{"formula": "4H-SiC", "sg": "P63mc", "case": "Be on Si's site next to Mg on Si's site, on the quasi-cubic site of Si and the quasi-cubic site of Si, net spin 0 μB at charge -2 and 1 μB at charge -3, in a metastable form at charge -3", "xc": "DD-r²SCAN", "remark": "the spin is unsure; the pair isn't bound at some charges; from an extrapolated curve; such barriers missed their lab check, and real ones can be far lower", "classical hole capture barrier at charge -3 from the configuration coordinate diagram [eV]": 1.87}
{"formula": "wurtzite gallium(III) nitride", "case": "vacancy–magnesium defect pair (V(Ga)–Mg(Ga)), net magnetization 1 μB (q = +1), 0 μB (q = 0)", "xc": "HISS", "remark": "such barriers missed their lab check, and real ones can be far lower", "classical thermal barrier for electron capture from the 1D configuration-coordinate model, starting charge state +1 [eV]": 1.07, "Marcus barrier for conduction-band electron capture by the +1 charge state [eV]": 1.09, "Marcus barrier for hole capture in charge state 0 [eV]": 0.20}
{"formula": "β-Ga2O3", "sg": "C2/m", "case": "Ca on Ga's site, on the Ga site with 6 O neighbours at a mean 2.00 Å, net spin 1 μB at charge 0 and 0 μB at charge -1", "xc": "HSE06", "remark": "such barriers missed their lab check, and real ones can be far lower", "classical thermal barrier for electron capture from the 1D configuration-coordinate model, starting charge state 0 [eV]": 0.76}